Simulation summary

formula	space group	theory	hole eff. mass (directional harmonic avg.) [m₀]
AuAsO₂	C2/m	DFT (PBEsol)	0.514
Sn2BO3Br	P321	vdW-DF3-opt2	1.077